## NbB4 [Immm]
DFT (r2SCAN) results
atomic volume: 9.1 Å³/atom

## Pb2Zn3S2Se3 [Imm2]
hybrid DFT (HSE06) results
atomic volume: 27.1 Å³/atom

## Ti2Co3Ir [R-3m]
DFT (LDA) results
remark: doubtful: it includes the strain energy of another functional's geometry
E_f: -0.44 eV atom⁻¹

## GdSiO [R-3m]
MACE-MPA-0 (machine-learned potential) results
Hill-averaged shear modulus GH: 66.33 GPa
polycrystalline Young's modulus (Hill): 167.3 GPa
single-crystal elastic constant C11: 201.6 GPa
single-crystal elastic constant C12: 85.42 GPa
single-crystal elastic constant C13: 61.13 GPa
single-crystal elastic constant C33: 232.1 GPa

## CaS2C2O6H6 [R-3]
rev-vdW-DF2 results
remark: doubtful
harmonic mean of the directional hole effective masses: 6.724 m₀

## Al5P2AsSb2 [Cc]
DFT (r2SCAN) results
harmonic mean of the directional hole effective masses: 0.342 m₀
total-energy difference E − E(ordered Imm2): -3.841 meV/atom

## In2Ga5PSb6 [R3m], +1.2% uniaxial strain along [0001]
DFT (r2SCAN) results
⟨ε⊥⟩: -0.246 %

## r-boron nitride, +4.5% shear strain between [1-100] and [11-20]
hybrid DFT (HSE06) results
electron band mass: 0.47 m₀

## AuInF5 [P4/n]
rVV10 results
atomic volume: 15.4 Å³/atom

## Ta5VAu2 [P-4m2]
MS-B86bl results
remark: doubtful: it includes the strain energy of another functional's geometry
E_f: -0.13 eV atom⁻¹

## C2H4N2S2 [P21/c]
r2SCAN+D4 results
remark: doubtful
harmonic mean of the directional hole effective masses: 1.694 m₀

## Cs2HfBr5I [I4mm], -2% biaxial strain in the (110) plane
hybrid DFT (HSE06) results
out-of-plane strain normal to (110): 1.744 %

## C14H16N2O6 [P-1], at 4 GPa
PET-MAD-S 1.6+D3(BJ) (machine-learned potential) results
atomic volume: 7.2 Å³/atom

## ZrTi2W [P4/mmm]
DFT (PBEsol) results
reflectivity at 589 nm: 59.31 %
Im(ñ) at 589 nm: 3.672
n(193 nm): 0.853
Im(ñ) at 193 nm: 2.316

## Cu2BiSbS2F4 [Amm2]
PET-MAD-S 1.6 (machine-learned potential) results
E_f: -1.40 eV atom⁻¹

## TiTaMo4 [F-43m]
RPA@r2SCAN results
E_f: 0.03 eV atom⁻¹